Simulation summary

Ca3La3Sn2 [Pmmm] by GGA-PBEsol -> density of states N(E) averaged over approximately E_F ± 0.2 eV 0.993 states/eV per atom
rhombohedral ordered Zn0.5Hg0.5S [R3m] by r²SCAN -> directionally averaged hole effective mass (harmonic mean) 0.261 m_e
hexagonal NaSb [P63/mmc] by AM05 -> density of states N(E) averaged over approximately E_F ± 0.2 eV 0.724 states/eV per atom
4H-CdI2 by PBE+D3(BJ) -> cell length a 4.245 Å, c-axis length 13.62 Å, mass per unit volume 5.722 g/cc, mean distance to the closest neighbouring atom 3.001 Å [expt.: a = 4.24, c = 13.67 Å (Cd(OH)Cl type (C27)), density 5.67 g/cm³]
Cu2ScAlO4 [C2/m] by GGA-PBE -> bulk elastic modulus 147 GPa
monoclinic ordered Hf0.25Ti0.75O2 [P2], -2% [001] uniaxial strain by GFN1-xTB (tight binding) -> volume per atom 10 Å³/atom
trigonal SnSeTe [P-3m1], with the lattice vectors of WSeTe by PBE+D3(BJ) -> mean distance to the closest neighbouring atom 2.836 Å, ⟨d⟩ from the Sn site to its 6 NNs 2.909 Å
rhombohedral GaAl3As3Sb [R3m] by GGA-PBEsol -> calculated VBM–CBM gap 0.2 eV